Computed values

crystal & space group & system & method & remark & result \\
\hline
the aqueous cleavage of the Si-C bond of SiF3-C2H5 (a cluster model of a low-k film, as made or after a plasma) by HF2⁻ & - & 3 further explicit waters, etchant at 1 mol/L, associative path & ωB97M-V/C-PCM//B3LYP-D4 & this method missed its lab check & largest free energy barrier at 25 °C measured from the reactants or any preceding minimum 116.9 kJ/mol; log10 of the pseudo-first-order Eyring rate constant per bond in s⁻¹ at 25 °C and 1 mol/L etchant -7.7 \\
rutile GeO2 & P42/mnm & Mo on Ge's site, charge 0, spin 1, about D2h symmetry, nucleus: Ge with 6 O at 1.86 to 1.92 Å, 2.92 Å from the atom with the most spin, mean of 2 alike & HSE06 hybrid DFT & the isotropic part lacks core polarization & germanium-73 hyperfine tensor eigenvalue closest to zero -20.1 MHz; principal HFCC A(⁷³Ge), intermediate in magnitude -20.1 MHz; principal ⁷³Ge HFCC of greatest magnitude -20.9 MHz \\
gaseous CrCp(OH) & - & name: (cyclopentadienyl)(hydroxo)chromium & G0W0@ωB97X-D3(BJ)//ωB97X-D3(BJ) & not checked against measurements & IE of occupied level 1, numbered from the top with degenerate levels merged 7.1 eV; IE of occupied level 2, numbered from the top with degenerate levels merged 8.2 eV; IE of occupied level 3, numbered from the top with degenerate levels merged 9.2 eV; IE of occupied level 4, numbered from the top with degenerate levels merged 9.3 eV; IE of occupied level 5, numbered from the top with degenerate levels merged 9.4 eV; IE of occupied level 6, numbered from the top with degenerate levels merged 10.1 eV \\
amorphous 2:1:1 indium-gallium-zinc oxide & - & O atom (bonded to 3 Ga; 3.37 Å from the defect) at an O vacancy with one H 2.9 Å away (charge -1; as H on metal; the missing O was bonded to 2 In, 1 Ga and 1 Zn; the metals nearest to the vacant site are Ga at 1.6 Å, In at 1.9 Å, Zn at 2.3 Å, In at 2.3 Å and Zn at 3.0 Å) & r2SCAN meta-GGA & such values missed their lab check; a learned potential made the glass; it may ionize in a larger cell; metals trap two of the electrons, and in HSE06 such forms are almost never as stable as charge +1 & ¹⁷O NMR quadrupolar coupling parameter C_Q 4.24 MHz; asymmetry parameter of the nuclear quadrupole interaction 0.69 \\
slab model of the tetragonal HfO₂ (110) surface (P42/nmc, free-standing, 8 cation layers) & - & orientation given for a 3.6 × 3.6 × 5.2 Å bulk cell, uncapped film at its equilibrium in-plane lattice constants, areas referred to the as-cut film & one-shot HSE06 on r2SCAN+rVV10 orbitals and geometries & not checked against measurements; the k-mesh can miss a band edge & ionisation energy I measured to the upper of the slab's two vacuum levels 8.52 eV; lower of the two faces' vacuum levels minus the valence band edge energy 8.44 eV; electron affinity (E_vac − E_C), higher-E_vac face 3.09 eV; EA (lower-vacuum-level face) 3.01 eV \\
bare Co(0001) & - & ordered monolayer of the phosphonic acid C18H39O3P (R-PO(OH)2 → RPO3H* + ½ H2, R = octadecyl), 3.81 molecules per nm², 1 per cell & BEEF-vdW on rev-vdW-DF2 geometries & not checked against measurements & SAM formation energy per molecule vs the unfunctionalized surface and gas-phase precursor (negative if exothermic) -1.91 eV; substrate workfunction (WF) before SAM deposition 5.14 eV \\
Si-N cleavage reaction in the SiN_x wet etch by aqueous H₃PO₄ (model cluster Si(NH₂)₂(OH)-NHSiH₃) & - & associative attack at 1 molar etchant, with 4 more water molecules included explicitly & ωB97M-V/SMD//B3LYP-D4 & this method missed its lab check & electronic energy ΔE of the prereaction complex referenced to the free reactants -72.8 kJ/mol; electronic energy of the first intermediate (adduct) relative to the separated reactants -121.3 kJ/mol; electronic energy ΔE of the second TS (transfer of 3 H) measured from the separated reactants -92.2 kJ/mol; E_el(INT2, adduct) − E_el(separated reactants) -145.4 kJ/mol; electronic energy at the third saddle point (forming Si···O bond) with the separated reactants taken as zero -114.6 kJ/mol; electronic energy of INT3 (adduct) relative to the separated reactants -123.5 kJ/mol \\
Si₂H₆* → SiH₃SiH₂* + H* on Co-precovered, Si-terminated CoSi₂(111) (5.4 Co/nm²) & - & 1.12 nm² of surface per periodic cell & optB88-vdW//rev-vdW-DF2 & the same calculation in rev-vdW-DF2 missed its lab check on clean surfaces' barriers; no saddle was found on the path; a reactant or product has no intact minimum & ΔE from the separately adsorbed products to the top of the proposed path 0.48 eV; apparent activation energy along the proposed path, relative to the reactant in the gas phase -2.48 eV \\
hydrogen-terminated silicon (100)-(2×1) with one hydrogen atom at each end of every dimer & - & gain peak (mostly the C-N stretch of N bonded to C and Mo) in the infrared difference spectrum (after less before, reacting groups only, field normal to the surface, 20 cm-1 line width) of the step Si-H* + Mo(NtBu)2(NMe2)2 → Si-Mo(NtBu)2(NMe2)* + HNMe2, cell covering 1.2 square nanometres & r2SCAN+rVV10 & the product may have lower forms & harmonic frequency 1251 1/cm \\
hydroxylated α-Al₂O₃(0001) (15.3 bridging OH/nm²) & - & O atom (in a molecule with no bond to the surface; bonded to C; one of 6 alike) of intact adsorbed dicobalt hexacarbonyl tert-butylacetylene, surface concentration Γ = 0.73 nm⁻² & r2SCAN ΔSCF on r2SCAN+rVV10 geometries & not checked against measurements & initial-state part of the O 1s shift (relative to O bonded to C in gaseous CCTBA) -0.19 eV \\
V_O carrying 2 extra H atoms near the amorphous SiO₂/orthorhombic HfO₂(100) interface & - & in o-HfO₂, 0.3 Å away from interface 1 & r2SCAN meta-GGA & one site in one model; a metastable level in HSE06; the same calculation in HSE06 missed its lab check & defect charge transition energy (+2/+1) above the valence band edge of orthorhombic HfO₂ 3.91 eV; defect charge transition energy (+1/0) above the valence band edge of orthorhombic HfO₂ 2.03 eV \\
N on O's site with added H near the interface of amorphous Al2O3 on amorphous In3GaZn2O8 & - & 6.9 Å into the amorphous In3GaZn2O8 from interface 1 & HSE06 hybrid DFT & one site in one model; includes a wider rearrangement of the stack; an unsure charge correction; its depth differs with its charge; not checked against measurements & E_B, positive when bound, relative to interstitial H 5.3 Å deep in amorphous In₃GaZn₂O₈, E_F = E_VBM of amorphous In₃GaZn₂O₈ -0.27 eV; binding energy of H relative to interstitial H at 5.3 Å into the amorphous In₃GaZn₂O₈, positive for bound, E_F at the a-In₃GaZn₂O₈ midgap -0.27 eV \\